Simulation summary

Formula  Space group  Case  Theory  Remark  Result
cesium metazirconate  No. 63  neutral vacant Zr site, 36-atom cell  vdW-DF2  -  calculated widest band gap in the vicinity of the Fermi level 3.266 eV; calculated E_LUMO − E_HOMO 0.025 eV
ordered Sn0.2Ge0.8S0.2Se0.8  No. 160  -  r2SCAN meta-GGA  -  heat of formation -0.22 eV atom⁻¹
ordered Cs0.5Rb0.5Ag3Te2  No. 12  -  r2SCAN meta-GGA  -  mean atomic volume 38.0 Å³ per atom
Cs2PbBr4  No. 12  (100) face, 6.2 Å film  DFT-LDA  -  CBM depth below vacuum 2.38 eV
Nb4AuAlC2  No. 187  (11-20) face, 4.7 Å film  HSE06 hybrid DFT  doubtful: it includes the strain energy of another functional's geometry  surface energy 2.56 J/m2
Rh2AuIn  No. 123  -  r2SCAN meta-GGA  -  unit-cell parameter a 4.411 Å; c-axis length 3.302 Å
ordered Mg0.5Hg0.25Zn0.25S  No. 160  -  PET-OMat-S (machine-learned potential)  -  heat of formation -0.93 eV atom⁻¹
LaYZnAl  No. 216  La-site Hf, 1 in 8  HSE06 hybrid DFT  -  near-Fermi-level density of states (DOS, window half-width ≈ 0.4 eV) 0.533 states/eV per atom
Nb6WIr  Amm2  V substituting for Nb (site 1 of 4), 1 in 24  r2SCAN meta-GGA  -  unit-cell parameter a 4.561 Å; cell length b 6.475 Å; c-axis length 9.180 Å; average distance from the dopant site to its 8 nearest neighbors 2.780 Å; lattice volume change on a per-atom basis -0.727 %
PtPb2  No. 140  (100) face, 7.0 Å film  r2SCAN meta-GGA  -  vacuum work function 3.53 eV
SrZnBiH  No. 156  neutral vacant H site, 36-atom cell, from the pure elements  vdW-DF3-opt1  doubtful  formation energy E_f 0.73 eV
Ca4Al6O13  I-43m  Ti substituting for Al, 1 in 12  WC  -  total magnetization of the cell 0.915 μB; max. atomic spin moment ms 0.735 μB
Nb8N  P42/mnm  Ta substituting for Nb (14-fold site), 1 in 32  HSE06 hybrid DFT  -  near-Fermi-level density of states (DOS, window half-width ≈ 0.4 eV) 0.690 states/eV per atom
Bi6TeO12  No. 148  -  HSE06 hybrid DFT  -  calculated widest band gap in the vicinity of the Fermi level 3.812 eV; calculated E_LUMO − E_HOMO 3.812 eV
HfZr4Zn5  P4/mmm  Mo substituting for Hf, 1 in 4  r2SCAN meta-GGA  -  energy of substitution 1.66 eV
Sr2MnRh4Sb3  No. 115  -  PBEsol+DMFT  not the ground state  long-time d-shell moment in the paramagnet (maximum over sites) 3.851 μB; largest instantaneous d-shell magnetic moment 3.946 μB
Mg6Ga2N  No. 225  -  rev-vdW-DF2  doubtful: it includes the strain energy of another functional's geometry  heat of formation -0.23 eV atom⁻¹
ordered Pb2SnSTe1.5Se0.5  No. 8  -  HSE03  -  calculated band gap 0.40 eV
ScSeS  No. 4  -  MACE-MPA-0 (machine-learned potential)  -  shear modulus (VRH average) 27.57 GPa; Young's modulus (Voigt–Reuss–Hill average) 70.28 GPa; Poisson's ratio (Voigt–Reuss–Hill average) 0.275; speed of sound (longitudinal, polycrystalline) 4.652 km/s; speed of sound (shear waves, polycrystal) 2.594 km/s; θD from the mean sound velocity 311.3 K
wurtzite-derived Zn2PN3  -  Zn-site Pt, 1 in 12  DFT (PBEsol)  -  energy of substitution 4.08 eV
Ni4Au3  No. 139  (100) face, 4.1 Å film  PBEsol+SOC  -  near-Fermi-level density of states (DOS, window half-width ≈ 0.2 eV) 1.226 states/eV per atom; max. atomic spin moment ms 0.775 μB; largest orbital moment magnitude on any atom 0.084 μB
digallium pentatelluride  No. 87  (101) face, 15.4 Å film  HSE06 hybrid DFT  -  average nearest-neighbor distance 2.637 Å; slab thickness d between the centres of the outermost atoms 14.55 Å; smallest interatomic separation 2.527 Å
CdAl2SnO6  No. 164  Cd-site Bi, 1 in 4  r2SCAN meta-GGA  -  unit-cell parameter a 3.254 Å; c-axis length 12.49 Å; average distance from the dopant site to its 6 nearest neighbors 2.327 Å; lattice volume change on a per-atom basis -2.865 %
tetragonal BaO2  I4/mmm  Hf substituting for Ba, 1 in 16  PET-OMat-S (machine-learned potential)  doubtful: the cells may differ in a second way, such as a distortion that only some of them made, so their differences needn't come from the stated change  energy of substitution -1.77 eV